PET-OMat-S (machine-learned potential) gives Zn2Eu [Imma] a formation energy of -0.3 eV/atom.
SCAN+rVV10 predicts that MgAs2O6 [P-31m] (remark: doubtful: it includes the strain energy of another functional's geometry) has a formation energy of -1.9 eV/atom.